LAK gives Ta$_{4}$GaTe$_{4}$Se$_{4}$ (#216) (remark: doubtful: it includes the strain energy of another functional's geometry) an E$_{form}$ of -0.6 eV atom⁻¹.

PBE predicts that ordered AlAs$_{0.5}$P$_{0.5}$ (#156) (under biaxial strain of +1.5% in the (10$\bar{1}$0) plane) has an average volume per atom of 23 A^3/atom.

LDA predicts that ThCN (C2/m) (-1% biaxial strain in the (100) plane) has a calculated direct band gap of 1.624 eV.

PBEsol predicts that TiMo$_{2}$Si$_{6}$ (#21) (+1.5% shear, axes [010] and [001]) has a nearest-neighbor distance averaged over all atoms of 2.513 Å, a minimum distance from Mo to its nearest neighbors of 2.543 Å and a maximum distance from Mo to its first-shell neighbors of 2.720 Å.